At the r2SCAN level, InAlGaPdIr<sub>2</sub>Ta<sub>3</sub> (Pm, monoclinic) (+1.5% uniaxial strain along [001]) shows a lattice constant a of 7.547 Å, a lattice constant b of 2.918 Å, a lattice constant c of 7.700 Å, a density of 14.12 g/cm³, a mean distance to the nearest neighbour of 2.665 Å and a shortest distance from In to its first shell of neighbours of 2.704 Å.